Calculated properties

Q: What does DFT (PBEsol) give for H randomly substituted for N in tantalum mononitride [P-6m2, hexagonal] (c = 11.8/100 per lattice site, or 24% relative to N sites only) (remark: many defects may have changed form on relaxing; not fully relaxed)?
A: The typical H–H nearest-neighbor distance is 2.34 Å, the typical shortest H–N distance for each H atom is 2.63 Å, the typical shortest H–Ta distance for each H atom is 1.99 Å, the typical N–N nearest-neighbor distance is 2.86 Å, the typical shortest N–Ta distance for each N atom is 2.19 Å and the typical Ta–Ta nearest-neighbor distance is 2.85 Å.

Task: estimate the DFT (PBEsol) result for randomly distributed H interstitials in titanium [P63/mmc, hexagonal] (concentration of 3.1 per 100 host sites).
Answer: typical H–H nearest-neighbor distance 4.86 Å, typical shortest H–Ti distance for each H atom 2.05 Å and typical Ti–Ti nearest-neighbor distance 2.83 Å

Q: What does DFT (PBEsol) give for H randomly substituted for N in zirconium mononitride [Fm-3m, cubic] (c = 12.0/100 per lattice site, or 24% relative to N sites only)?
A: The typical H–H nearest-neighbor distance is 3.21 Å, the typical shortest H–N distance for each H atom is 3.19 Å, the typical shortest H–Zr distance for each H atom is 2.25 Å, the typical N–N nearest-neighbor distance is 3.19 Å, the typical shortest N–Zr distance for each N atom is 2.23 Å and the typical Zr–Zr nearest-neighbor distance is 3.14 Å.

Q: What does DFT (PBEsol) give for H randomly substituted for C in tantalum monocarbide [Fm-3m, cubic] (c = 12.0/100 per lattice site, or 24% relative to C sites only)?
A: The typical H–H nearest-neighbor distance is 3.01 Å, the typical shortest H–C distance for each H atom is 3.01 Å, the typical shortest H–Ta distance for each H atom is 2.09 Å, the typical C–C nearest-neighbor distance is 3.09 Å, the typical shortest C–Ta distance for each C atom is 2.16 Å and the typical Ta–Ta nearest-neighbor distance is 3.07 Å.

Task: estimate the DFT (PBEsol) result for randomly distributed H interstitials in intermetallic IrAl [Pm-3m, cubic] (concentration of 6.1 per 100 host sites) (remark: a cell changed shape, which a film might not allow; not fully relaxed).
Answer: typical H–H nearest-neighbor distance 2.80 Å, typical shortest H–Al distance for each H atom 2.05 Å, typical shortest H–Ir distance for each H atom 1.70 Å, typical Al–Al nearest-neighbor distance 2.93 Å, typical shortest Al–Ir distance for each Al atom 2.56 Å and typical Ir–Ir nearest-neighbor distance 2.94 Å

Task: estimate the DFT (PBEsol) result for randomly distributed H interstitials in tungsten disilicide [I4/mmm, tetragonal] (concentration of 5.8 per 100 host sites).
Answer: typical H–H nearest-neighbor distance 3.46 Å, typical shortest H–W distance for each H atom 1.86 Å, typical shortest H–Si distance for each H atom 1.80 Å, typical W–W nearest-neighbor distance 3.21 Å, typical shortest W–Si distance for each W atom 2.56 Å and typical Si–Si nearest-neighbor distance 2.58 Å

Task: estimate the DFT (PBEsol) result for randomly placed interstitial H atoms in NiSi2 [Fm-3m] (5.8 per 100 lattice sites).
Answer: typical H–H nearest-neighbor distance 3.75 Å, typical shortest H–Ni distance for each H atom 2.68 Å, typical shortest H–Si distance for each H atom 1.84 Å, typical Ni–Ni nearest-neighbor distance 3.75 Å, typical shortest Ni–Si distance for each Ni atom 2.31 Å and typical Si–Si nearest-neighbor distance 2.65 Å